Simulation summary

* CeAgO5As (C2/c, monoclinic): DFT-r2SCAN minimum arsenic–oxygen bond distance d_min 1.69 angstrom, minimum cerium–oxygen bond distance d_min 2.14 angstrom, minimum silver–oxygen bond distance d_min 2.21 angstrom
* SnPt2Y2 (Cmmm, orthorhombic): DFT-r2SCAN Y 4d projected DOS at the Fermi level (states/eV per Y atom) 0.52, Pt 5d projected DOS at the Fermi level (states/eV per Pt atom) 0.18, Sn 5s projected DOS at the Fermi level (states/eV per Sn atom) 0.041, Sn 5p projected DOS at the Fermi level (states/eV per Sn atom) 0.58
* CdTl2Cl2F2 (I4/mmm, tetragonal): DFT-r2SCAN average atomic basin volume of thallium from Bader analysis 28.8 Å³, average atomic basin volume of cadmium from Bader analysis 14.3 Å³, average atomic basin volume of chlorine from Bader analysis 30.7 Å³, average atomic basin volume of fluorine from Bader analysis 14.1 Å³
* CuFr3F6 (P-1, triclinic): DFT-r2SCAN average volume per atom 22 Å³/atom